First-principles data

formula  symmetry  case  functional  mean distance to the nearest neighbour [Å]  distance between the film's outermost nuclei [Å]  shortest distance between two atoms [Å]
Al2PAs  P3m1  (11-20) surface, 7.9 Å film  PBE  2.374  6.577  2.322
CuCoHf2Ge2(11-20) surface  R3m, #160  4.1 Å thick layer  PBEsol  2.395  2.613  2.272
TaTiSi4(110) surface  F222, #22  4.2 Å thick layer  PBE  2.519  2.337  2.474
NbTaP2(010) surface  Imm2, #44  5.0 Å thick layer  r2SCAN  2.453  3.354  2.361